First-principles data

We ran r2SCAN meta-GGA on fcc Cu Σ5(210)[001] STGB (Cl on a host site at the boundary) (one chlorine atom for every 0.14 nm² of grain boundary, elongated normal to it at 0 K with transverse dimensions constrained, 30-site bicrystal of least width 3.6 Å, boundaries separated by 12 Å, strain based on the clean bicrystal's length, positive values tensile) (remark: not fully relaxed) and found that its normal component of stress at 25.5% extension is 5.8 GPa and its normal component of stress at 27% extension is 6.0 GPa.